## W5Si3 in I4/mcm, W vacancy, site of multiplicity 4 and symmetry -42m
RPBE + dilute-defect thermodynamics with r2SCAN vibrations results
remark: the same calculation in r2SCAN missed its lab check on diffusion in compounds
log10 of the equilibrium defect concentration per lattice site at 400 °C in the stoichiometric crystal: -3.6
log10 of the equilibrium defect site fraction (per lattice site) at 400 °C, 0.2 at.% Si excess: -2.3
log10 of the equilibrium defect site fraction (per lattice site) at 400 °C, 0.2 at.% W excess: -4.0

## Al5Mo in R-3c, V_{Mo}
PBEsol + dilute-defect thermodynamics with r2SCAN vibrations results
remark: the same calculation in r2SCAN missed its lab check on diffusion in compounds
log10 of the equilibrium defect concentration per lattice site at 400 °C in the stoichiometric crystal: -9.4
log10 of the equilibrium defect site fraction (per lattice site) at 400 °C, 0.2 at.% Al excess: -5.8
log10 of the equilibrium defect site fraction (per lattice site) at 400 °C, 0.2 at.% Mo excess: -19.4

## Al2Sc in Fd-3m, interstitial Al, Al-Sc dumbbell on Sc's site, oriented about ⟨1-11⟩
RPBE + dilute-defect thermodynamics with r2SCAN vibrations results
remark: not checked against measurements
log10 of the equilibrium defect concentration per lattice site at 400 °C in the stoichiometric crystal: -24.0
log10 of the equilibrium defect site fraction (per lattice site) at 400 °C, 0.2 at.% Al excess: -21.9
log10 of the equilibrium defect site fraction (per lattice site) at 400 °C, 0.2 at.% Sc excess: -26.2

## pentatitanium trisilicide in P6_3/mcm, Si_{Ti}, site of multiplicity 6 and symmetry m2m
r2SCAN + dilute-defect thermodynamics with r2SCAN vibrations results
remark: not checked against measurements; uses lower magnetic states in which it wasn't relaxed
log10 of the equilibrium defect concentration per lattice site at 400 °C in the stoichiometric crystal: -30.6
log10 of the equilibrium defect site fraction (per lattice site) at 400 °C, 0.2 at.% Si excess: -15.9
log10 of the equilibrium defect site fraction (per lattice site) at 400 °C, 0.2 at.% Ti excess: -39.8

## dihafnium silicide in I4/mcm, Si_{i}, lowest-energy non-dumbbell interstitial found, in an open site
RPBE + dilute-defect thermodynamics with r2SCAN vibrations results
remark: not checked against measurements
log10 of the equilibrium defect concentration per lattice site at 400 °C in the stoichiometric crystal: -30.3
log10 of the equilibrium defect site fraction (per lattice site) at 400 °C, 0.2 at.% Hf excess: -44.8
log10 of the equilibrium defect site fraction (per lattice site) at 400 °C, 0.2 at.% Si excess: -20.4